Calculated properties

PBE0-D3(BJ)/SMD//B3LYP-D4 run on aqueous cleavage of the Si-H bond of SiH(CH3)2-H (a cluster model of hydrogen-rich SiC or SiCO) by F⁻, associative attack at 1 molar etchant, with 3 more water molecules included explicitly (remark: this method missed its lab check; a structure keeps a stray imaginary mode) finished: free-energy difference at 25 °C (first intermediate, an adduct, minus separated reactants) = 89.0 kJ mol⁻¹
PBE0-D3(BJ)/SMD//B3LYP-D4 run on Si–O bond-breaking reaction of the SiO2 model cluster Si(OSiH3)2(OH)-OSiH3 with HF and H3PO4 in water, associative mechanism, 3 additional explicit waters, preformed etchant complex at 1 mol/L (remark: this method missed its lab check) finished: free-energy difference at 25 °C (first intermediate, an adduct, minus separated reactants) = 37.7 kJ mol⁻¹
ωB97M-V/C-PCM//B3LYP-D4 run on aqueous H3PO4 etch reaction that breaks the In-O bond of [In(OH)3-OSi(OH)3]⁻ (In-silicate model cluster), with 3 extra explicit water molecules and 1 M etchant, route where the new group first attaches to the metal (remark: this method missed its lab check; a structure keeps a stray imaginary mode; includes the metal's uptake of water; the metal may hold too few waters; forms with a further bridge, which can be much lower, were left out) finished: free-energy difference at 25 °C (first intermediate, with the bond intact and a non-water entering group attached to the metal, minus separated reactants) = -76.3 kJ mol⁻¹
ωB97M-V/SMD//B3LYP-D4 run on oxidation of the Ga–Sb bond in the GaSb cluster model Ga(OH)2(H2O)-SbH2 by Br2 in aqueous solution, stepwise oxidative pathway, 1 M etchant, 3 added explicit waters (remark: this method missed its lab check; includes the metal's uptake of water; the metal may hold too few waters) finished: G_rel(INT1), separated-reactant reference, intact bond and no new group other than water on the metal after the oxidant splits, 25 °C = -169.9 kJ mol⁻¹, ΔG of INT2 relative to the separated reactants (bond intact, oxidant cleaved, no new non-water ligand on the metal, 25 °C) = -198.3 kJ mol⁻¹, free energy of the product complex with respect to the isolated reactants at 25 °C = -270.1 kJ mol⁻¹
LC-ωPBE-D3(BJ)/SMD//B3LYP-D4 run on Si-O bond scission at a SiF-O vertex of a Si4O6 cage with H at all other vertices, by H3PO4 in aqueous solution (SiO2 cluster model), associative attack at 1 molar etchant, with 3 more water molecules included explicitly (remark: this method missed its lab check) finished: free-energy difference at 25 °C (first intermediate, an adduct, minus separated reactants) = 11.3 kJ mol⁻¹